Calculated properties

1. SnSi4C5 in R3m, Al substituting for Si (site 4 of 4), 1 in 16: r2SCAN (remark: doubtful: it includes the strain energy of another functional's geometry) substitution energy 0.77 eV
2. (001) Ta₂V surface in Fmmm, 19.9 Å film: LDA WF 4.63 eV